4H-silicon carbide, Al substitutional on Si, 4H polytype, charge 0, spin 1/2, on the hexagonal site of Si, about C1 symmetry, nucleus: C with 4 Si at 1.89 to 1.90 Å, 6.07 Å from the atom with the most spin
functional: hybrid DFT (HSE06)
remark: the cell is far too small for this state; sensitive to the k-mesh; rough, as it's sensitive to the k-mesh
smallest-magnitude principal value of the ¹³C hyperfine tensor: -1.80 MHz
¹³C hyperfine principal value A_2 (intermediate in magnitude): -1.83 MHz
¹³C hyperfine principal value A_zz (largest in magnitude): 14.8 MHz
core-polarization contribution to the ¹³C isotropic hyperfine coupling constant: -6.40 MHz

diamond (carbon), substitutional Cl, charge +1, spin 1, about C2v symmetry, nucleus: C with 4 C at 1.53 to 1.56 Å, 2.55 Å from the atom with the most spin, mean of 2 alike
functional: hybrid DFT (HSE06)
smallest-magnitude principal value of the ¹³C hyperfine tensor: 6.64 MHz
¹³C hyperfine principal value A_2 (intermediate in magnitude): 7.92 MHz
¹³C hyperfine principal value A_zz (largest in magnitude): 8.22 MHz
core-polarization contribution to the ¹³C isotropic hyperfine coupling constant: -0.79 MHz